According to DFT-r2SCAN, a (110) slab of tetragonal Mo₃Nb₂ (P4/mmm, no. 123) (thickness t = 9.0 Å) has an avg. NN distance rNN of 2.697 Å, a film thickness (nucleus to nucleus) of 6.733 Å and a smallest interatomic separation of 2.604 Å.

At the DFT (LDA) level, W substituting for Al in zinc-blende AlP (F-43m) (1 in 27) (remark: doubtful: it includes the strain energy of another functional's geometry) shows a ΔE_sub of 3.97 eV.

According to GAM, a Rh-on-Ni substitution in wolframite-type MoNiO₄ (on 1 of 4 sublattice sites) (remark: not the ground state; doubtful: it includes the strain energy of another functional's geometry) has a ΔE_sub of 0.67 eV.

According to PET-OMat-S+D3(BJ) (machine-learned potential), orthorhombic MgCa₂Se₃ (Immm, no. 71) has a bulk elastic modulus of 56 GPa.

According to DFT-r2SCAN, an Al-on-Hg substitution (site 1 of 3) in orthorhombic Zn₂Hg₅Te₇ (F222, no. 22) (on 1 of 10 sublattice sites) (remark: doubtful) has a ΔE_sub of -0.15 eV.

At the GAM level, an Ir-on-Co substitution (3-fold site) in triclinic Co₂Rb₅O₄ (P1̄, no. 2) (on 1 of 8 sublattice sites) shows a total spin moment ms of the cell of 18 Bohr magnetons and a maximum local spin moment of 2.315 Bohr magnetons.

At the PET-OMAD-S (machine-learned potential) level, an Al-on-Sn substitution (6-fold site) in monoclinic Sn₂Ni₃ (C2/m, no. 12) (on 1 of 12 sublattice sites) shows a ΔE_sub of -0.47 eV.

At the PET-MAD-S 1.6 (machine-learned potential) level, monoclinic Zn₂CdSTeSe (Cm, no. 8) shows a ΔHf of -0.77 eV/atom.

At the MACE-MPA-0 (machine-learned potential) level, a neutral vacancy on the Al sublattice in cubic Laves phase Al₂Pu (Pu-rich case, periodic cell with 24 atoms) shows a defect formation energy of 1.03 eV.

According to DFT-HSE06, a (100) slab of tetragonal NbNaK₂Se₄ (I4̄2m, no. 121) (thickness t = 15.9 Å) (remark: doubtful: the cells may differ in a second way, such as a distortion that only some of them made, so their differences needn't come from the stated change) has a film thickness (nucleus to nucleus) of 15.20 Å and a smallest interatomic separation of 2.388 Å.

At the DFT-HSE06 level, a (110) slab of pyrite-type GeN₂ (thickness t = 9.9 Å) shows a computed Eg of 0.00 eV.

According to DFT-r2SCAN, LuPtSi (Fdd2) has an electronic DOS in a window of about ±0.4 eV centered on the Fermi energy of 0.512 states/eV per atom.

At the DFT-PBEsol level, a (101̄0) slab of trigonal AgMgCl₃ (P3̄1m, no. 162) (thickness t = 11.4 Å) shows an ionization potential (IP) of 7.03 eV.

At the HSE03 level, a (112̄0) slab of rhombohedral AuMn₂C (R3̄m, no. 166) (thickness t = 4.3 Å) (remark: doubtful: it includes the strain energy of another functional's geometry) shows a specific surface energy of 1.53 J/m^2.

At the DFT-PBEsol level, YSc3Ge8 (C222) shows an electronic DOS in a window of about ±0.4 eV centered on the Fermi energy of 0.406 states/eV per atom.

According to r2SCAN+D3(BJ)-ATM, a P-on-Se substitution (site 2 of 2) in a sheet of Mo₂SSe₂Te (on 1 of 12 sublattice sites) has a total spin moment ms of the cell of 1 Bohr magnetons and a maximum local spin moment of 0.229 Bohr magnetons.